DFT results

lone N ad-atom on Nb(100); r2SCAN+rVV10 (remark: not checked against measurements); adatom adsorption energy E_ads (gas-phase atom as zero, negative if bound) -8.414 eV
lone C ad-atom on Mo(211); r2SCAN+rVV10 (remark: not checked against measurements; the slab's magnetism may be an artefact); adatom adsorption energy E_ads (gas-phase atom as zero, negative if bound) -7.509 eV
lone Zn ad-atom on Re(0001); GGA-PBEsol (remark: the same calculation in r2SCAN+rVV10 missed its lab check on metal adatoms); adatom adsorption energy E_ads (gas-phase atom as zero, negative if bound) -1.890 eV
a single Au adatom on Cu(111) under 3% of biaxial compression; GGA-PBEsol (remark: the same calculation in r2SCAN+rVV10 missed its lab check on metal adatoms); adatom adsorption energy E_ads (gas-phase atom as zero, negative if bound) -3.233 eV
lone Mg ad-atom on Ag(100); GGA-PBEsol (remark: the same calculation in r2SCAN+rVV10 missed its lab check on metal adatoms); adatom adsorption energy E_ads (gas-phase atom as zero, negative if bound) -1.734 eV
a single Zr adatom on monolayer 1T-HfS2; r2SCAN+rVV10 (remark: this method missed its lab check on metal adatoms; may depend on the cell and k-mesh); adatom adsorption energy E_ads (gas-phase atom as zero, negative if bound) -4.857 eV
a single Ge adatom on monolayer MoTe2; rev-vdW-DF2 (remark: not checked against measurements; functionals disagree on its spin); adatom adsorption energy E_ads (gas-phase atom as zero, negative if bound) -1.287 eV
single S atom adsorbed on clean TiC(100); RPBE (remark: not checked against measurements); adatom adsorption energy E_ads (gas-phase atom as zero, negative if bound) -3.783 eV
a single Nb adatom on Rh(111); GGA-PBEsol (remark: the same calculation in r2SCAN+rVV10 missed its lab check on metal adatoms); adatom adsorption energy E_ads (gas-phase atom as zero, negative if bound) -7.668 eV
a single P adatom on Pd(111); GGA-PBEsol (remark: not checked against measurements); adatom adsorption energy E_ads (gas-phase atom as zero, negative if bound) -5.991 eV
single Ir atom adsorbed on the Pt(111) surface at a biaxial tensile strain of 1.5%; GGA-PBEsol (remark: the same calculation in r2SCAN+rVV10 missed its lab check on metal adatoms; functionals disagree on its spin); adatom adsorption energy E_ads (gas-phase atom as zero, negative if bound) -5.941 eV
adsorbed Fe monomer on clean NiSi(010) (Miller indices referred to the Pnma cell with shortest edge b); r2SCAN+rVV10 (remark: this method missed its lab check on metal adatoms; probably depends on the cell's size; functionals disagree on its spin; the thin slab distorts; the surface is metastable, as it has a lower form); adatom adsorption energy E_ads (gas-phase atom as zero, negative if bound) -4.725 eV
single Na atom adsorbed on clean RuAl(110); rev-vdW-DF2 (remark: the same calculation in r2SCAN+rVV10 missed its lab check on metal adatoms); adatom adsorption energy E_ads (gas-phase atom as zero, negative if bound) -2.086 eV
a single Co adatom on Al(111) with Ta in a quarter of its top layer; r2SCAN+rVV10 (remark: this method missed its lab check on metal adatoms; the adatom is metastable, as it's lower once it enters or rearranges the surface; functionals disagree on its spin; the added element's arrangement is assumed); adatom adsorption energy E_ads (gas-phase atom as zero, negative if bound) -3.230 eV
single Sn adatom on Cl-terminated Si(111) (one Cl per surface Si atom); rev-vdW-DF2 (remark: the same calculation in r2SCAN+rVV10 missed its lab check on metal adatoms; the adatom is metastable, as it's lower once it enters or rearranges the surface); adatom adsorption energy E_ads (gas-phase atom as zero, negative if bound) -1.124 eV
lone Si ad-atom on W(100); r2SCAN+rVV10 (remark: not checked against measurements; the program warned about an electronic state; the slab's magnetism may be an artefact); adatom adsorption energy E_ads (gas-phase atom as zero, negative if bound) -7.255 eV